DFT results

Task: estimate the MGGAC result for the (110) facet of Pd7In3 in C2/m (7.8 Å film).
Answer: average DOS within approximately ±0.2 eV of the Fermi level 0.392 states/eV per atom

Q: What does DFT (PBEsol) give for Zr4NiPtGe2Si2 in Cm?
A: The formation energy per atom is -1.0 eV/atom.

Q: What does PET-OMAD-S+D3(BJ) (machine-learned potential) give for YAsSe in Pnma?
A: The atomic volume is 21 Å³/atom.

Q: What does HSE06 hybrid DFT give for AuAg7 in Fm-3m?
A: The average DOS within approximately ±0.4 eV of the Fermi level is 0.237 states/eV per atom.

Task: estimate the r2SCAN+D3(BJ)-ATM result for substitutional C on the O site (site 3 of 3) in thortveitite-type indium pyrosilicate (1 in 28) (remark: doubtful: the cell isn't fully relaxed).
Answer: calculated largest energy gap near the Fermi level 1.588 eV and calculated E_gap (HOMO-LUMO) 1.588 eV

Q: What does r2SCAN+D3(BJ) give for a freestanding sheet of CaThI6 in C2/m (1 layer)?
A: The formation energy per atom is -1.8 eV/atom.

Q: What does DFT (PBEsol) give for Hg7Se2Te5 in Cm?
A: The formation energy per atom is -0.2 eV/atom.

Q: What does SevenNet-0+D3(BJ) (machine-learned potential) give for a neutral missing Si atom (site 3 of 3) in Ti4Pt4GeSi3 in R3m (36-atom cell, from the pure elements)?
A: The E_f is 2.5 eV.

Task: estimate the rVV10 result for a freestanding sheet of gallium(I) chloride in C2/m (3 layers) (remark: doubtful: the gap is so narrow that the bands may be inverted).
Answer: harmonic mean of the directional hole effective masses 0.042 m0

Q: What does optB88-vdW give for Sc2IrCo in Fm-3m (remark: doubtful: it includes the strain energy of another functional's geometry)?
A: The formation energy per atom is -0.8 eV/atom.

Task: estimate the DFT (PBEsol) result for WNiP in P-62m.
Answer: average DOS within approximately ±0.4 eV of the Fermi level 0.587 states/eV per atom

Q: What does r2SCAN meta-GGA give for HgGeS in P3m1?
A: The atomic volume is 26 Å³/atom.

Task: estimate the HSE06 hybrid DFT result for Sr2Cu2SiGe3 in Pm (remark: doubtful: it includes the strain energy of another functional's geometry).
Answer: formation energy referenced to the Cmcm phases of SrCuSi2 and SrCuGe2 -1.140 meV per atom

Q: What does DFT-LDA give for Sr2Ca2Pt2Pd in R3m?
A: The average DOS within approximately ±0.4 eV of the Fermi level is 0.327 states/eV per atom.

Task: estimate the DFT (PBEsol) result for BaAuZnIn in R3m.
Answer: θD from elastic constants 171.1 K

Q: What does HSE06+D3 give for a freestanding sheet of InSe3 in P1 (1 layer)?
A: The calculated lowest direct bandgap is 1.933 eV.

Q: What does HSE06 hybrid DFT give for PtNi2 in Cmcm?
A: The calculated band gap Eg is 0.0 eV.

Task: estimate the rev-vdW-DF2 result for the (0001) surface of Mg3Zr4 in P63/m (9.9 Å film).
Answer: workfunction 4.1 eV

Q: What does HSE06+D3(BJ) give for Ti2HfSnS8 in P-1?
A: The calculated band gap Eg is 0.5 eV.

Q: What does DFT (PBEsol) give for La2Fe3 in P-3m1?
A: The average DOS within approximately ±0.4 eV of the Fermi level is 1.235 states/eV per atom, the spin polarisation near the Fermi level is 1.07 % and the largest atomic spin magnetic moment is 1.643 μ_B.

Q: What does DFT (PBEsol) give for a neutral Rh antisite on the Mo site (site 1 of 2) in Mo2IrRh in Pmm2 (32-atom cell)?
A: The average DOS within approximately ±0.4 eV of the Fermi level is 0.711 states/eV per atom.

Task: estimate the r2SCAN meta-GGA result for substitutional Co on the Ni site in nickel(II) aluminate in I4_1/amd (1 in 4).
Answer: average DOS within approximately ±0.4 eV of the Fermi level 0.357 states/eV per atom, spin polarisation near the Fermi level -100 %, net spin magnetisation per cell 9 μ_B and largest atomic spin magnetic moment 2.644 μ_B

Task: estimate the BEEF-vdW result for W2Sn2Te3S5 in P1 (remark: doubtful: it includes the strain energy of another functional's geometry).
Answer: formation energy referenced to the Cm phases of WSnTe4 and WSnS4 -7.495 meV per atom

Q: What does DFT (PBEsol) give for the (001) facet of Ir2Si in Pnma (11.5 Å film)?
A: The average DOS within approximately ±0.2 eV of the Fermi level is 0.634 states/eV per atom.